{"compound": "In2Ga2Se3Te", "space_group": "Cm", "system": "(100) biaxial strain, ε = -1%", "method": "r2SCAN+D3(BJ)", "d_max from Ga to its first coordination shell [Å]": 2.640, "ε⊥ (normal to the (100) plane) [%]": 0.665}
{"compound": "AgGaSeTe", "space_group": "Cc", "system": "pressurized to 3 GPa", "method": "HSE06", "d_max from Ga to its first coordination shell [Å]": 2.591, "volume change [%]": -5.236}
{"compound": "In5GaAs3PSb2", "space_group": "P1", "system": "(010) biaxial strain, ε = -2.4%", "method": "r2SCAN", "d_max from Ga to its first coordination shell [Å]": 2.490, "ε⊥ (normal to the (010) plane) [%]": 2.426}
{"compound": "Sc3GaN4", "space_group": "Cmmm", "method": "r2SCAN", "d_max from Ga to its first coordination shell [Å]": 2.278}
{"compound": "ScGaN2", "space_group": "P2/m", "system": "-1.2% biaxial strain in the (100) plane", "method": "HSE06", "d_max from Ga to its first coordination shell [Å]": 2.219, "ε⊥ (normal to the (100) plane) [%]": 0.822}
{"compound": "GaAl2N3", "space_group": "Imm2", "system": "-0.75% uniaxial strain along [001]", "method": "r2SCAN", "d_max from Ga to its first coordination shell [Å]": 1.960, "mean transverse normal strain [%]": 0.262}
{"compound": "Ba2Au4ZnGaIn2", "space_group": "C222", "system": "(001) biaxial strain, ε = -1%", "method": "r2SCAN", "d_max from Ga to its first coordination shell [Å]": 2.726, "ε⊥ (normal to the (001) plane) [%]": 1.579}
{"compound": "In2Ga3P2As3", "space_group": "Imm2", "system": "(001) biaxial strain, ε = +1%", "method": "HSE06", "d_max from Ga to its first coordination shell [Å]": 2.483, "ε⊥ (normal to the (001) plane) [%]": -0.929}